First-principles data

GGA-PBE run on hafnium disulphide, atomically thin sheet, +4% uniaxial strain along the shortest lattice vector finished: strain energy Es = 13.38 meV/atom, σ2D (uniaxial, tensile positive) = 2.777 N/m
DFT-LDA run on ordered Ga0.5Al1.5O3 (space group R-3, rhombohedral), -1% equibiaxial strain in (0001) finished: strain energy Es = 3.086 meV/atom, average in-plane stress (tensile positive) = -5.592 GPa
DFT-LDA run on Cd2 S2 Se1 Zn1 (space group I-4m2, tetragonal), +1% biaxial strain in (001), no Poisson relaxation finished: strain energy Es = 2.075 meV/atom, average in-plane stress (tensile positive) = 1.395 GPa
SevenNet-l3i5 (machine-learned potential) run on PdNi5Al6 (space group C2/m), +0.75% biaxial strain in the (010) plane finished: strain energy Es = 0.357 meV/atom, average in-plane stress (tensile positive) = 0.629 GPa
PET-OMAD-S (machine-learned potential) run on C1 N2 Nb1 W2 (space group P-6m2, hexagonal), -1.6% equibiaxial strain in (0001) finished: strain energy Es = 11.23 meV/atom, average in-plane stress (tensile positive) = -11.12 GPa
MACE-MPA-0 (machine-learned potential) run on Ca2 Fe1 O6 Sb1 (space group P2_1/m, monoclinic), +4.5% equibiaxial strain in (100) (remark: not the ground state) finished: strain energy Es = 37.83 meV/atom, average in-plane stress (tensile positive) = 10.38 GPa
rigid-ion Morse (force field) run on ZrSnSi2O8 (space group Immm), -4.5% biaxial strain in the (001) plane finished: strain energy Es = 109.1 meV/atom, average in-plane stress (tensile positive) = -41.31 GPa
PET-OMAD-S (machine-learned potential) run on C5 Mo2 Ta1 W2 (space group P3m1, trigonal), shear strain of +3% between the [0001] and [1-100] directions finished: strain energy Es = 6.139 meV/atom, stress in shear = 6.256 GPa
LAK run on Pb1 S1 Se1 Sn1 (space group R3m, rhombohedral), -0.8% equibiaxial strain in (0001) (remark: doubtful: it relaxed to a cell whose proportions differ from the given one's by over 8%) finished: strain energy Es = 0.714 meV/atom, average in-plane stress (tensile positive) = -0.475 GPa
DFT-LDA run on Nb1 Si6 Ta2 (space group C222, orthorhombic), -1% equibiaxial strain in (001) (remark: doubtful: it includes the strain energy of another functional's geometry) finished: strain energy Es = -6.829 meV/atom
CHGNet 0.3.0+D3(BJ) (machine-learned potential) run on O6 Sn1 Sr2 Ti1 (space group I4/m, tetragonal), uniaxial strain ∥ [001]: +1.6% finished: strain energy Es = 2.029 meV/atom, uniaxial stress (tension positive) = 3.050 GPa
PET-OMAD-S+D3(BJ) (machine-learned potential) run on I2 K2 Na2 O1 (space group I4/mmm, tetragonal), +3.6% equibiaxial strain in (001) finished: strain energy Es = 7.920 meV/atom, average in-plane stress (tensile positive) = 1.181 GPa
SevenNet-l3i5 (machine-learned potential) run on MnFe2Pd2Ni7 (space group Pmm2), +0.8% uniaxial strain along [010] finished: strain energy Es = 0.320 meV/atom, uniaxial stress (tension positive) = 1.068 GPa
DFT-LDA run on Al6PAs3Sb2 (space group Pmm2), -2.4% uniaxial strain along [010] finished: strain energy Es = 4.550 meV/atom, uniaxial stress (tension positive) = -2.518 GPa
MACE-MPA-0 (machine-learned potential) run on ordered CdS0.5Se0.5 (space group P-4m2, tetragonal), shear strain of +2.4% between the [100] and [001] directions finished: strain energy Es = 1.051 meV/atom, stress in shear = 0.499 GPa
GGA-PBE run on As1 Na6 P1 Se8 (space group P-4, tetragonal), +0.75% equibiaxial strain in (001) finished: strain energy Es = 0.224 meV/atom, average in-plane stress (tensile positive) = 0.238 GPa